Sn-substituted AlN (P63mc, Al-site dopant fraction 6.25%, dopant concentration 3.0×10²¹ cm⁻³), neutral dopants on a regular lattice, r2SCAN cell of the dopant-free crystal, SOC off
functional: TASK on r²SCAN geometries
remark: not checked against measurements; its carriers are neither clearly free nor bound
calculated mean energy of the minority-spin Sn s level in the gap (above the valence band edge): 5.26 eV
calculated bottom of the minority-spin Sn s level in the gap (above the valence band edge): 5.06 eV
calculated top of the minority-spin Sn s level in the gap (above the valence band edge): 5.49 eV
filling of the minority-spin Sn s level in the gap: 0.0 %
share on Sn of the minority-spin Sn s level in the gap: 31 %